DFT results

formula	space group	theory	remark	energy of formation [eV/atom]
Hf5ZrAs8	I-4	r2SCAN+SOC	-	-0.93
MnFe2Pt3	P4/mmm	hybrid DFT (HSE06)	not the ground state	-0.54